First-principles data

r2SCAN gives P2Pd7SnTe2 in I4/mmm, tetragonal an interband contribution to ε_2 at 0.5 eV of 34, an interband contribution to ε_2 at 0.75 eV of 38, an interband contribution to ε_2 at 1 eV of 35, an interband contribution to ε_2 at 1.25 eV of 36, an interband contribution to ε_2 at 1.5 eV of 45 and an interband contribution to ε_2 at 2 eV of 23.